DFT results

SrBiNbO5 (P-1) was studied in r2SCAN meta-GGA, where its crystallographic density D_x equals 6.93 g/cc, its energy relative to the most stable decomposition products equals 15 meV/atom and its cohesive energy equals 5.68 eV/atom.